| crystal | case | theory | remark | net GPC (Ru, 200 °C) [atoms/nm²] | net GPC (Ru, 300 °C) [atoms/nm²] | net GPC (Ru, 400 °C) [atoms/nm²] |
|---|---|---|---|---|---|---|
| thermal ALD of Ru on Ru(0001) from Ru(C6H6)(chd), then chd | doses: 10 Pa for 2 s then 100 Pa for 10 s, with 5 s purges, chd: 1,3-cyclohexadiene | a mean-field microkinetic model on r2SCAN+rVV10//rev-vdW-DF2 (worse than guessing on published processes) | this model missed its lab check; the model has no sink for the precursor's carbon, so any that stays limits growth; no growth of Ru, with solid C favoured; that may be false, as this functional puts deposition too far uphill | 0.050 | 0.00 | 0.00 |